Compound & Symmetry & Case & Method & Average DOS within approximately ±0.4 eV of the Fermi level [states/eV per atom] \\
\hline
Ni₄AuGa₃ & P4/mmm & neutral Ni vacancy, calculated in a cell of 32 atoms & r²SCAN & 0.469 \\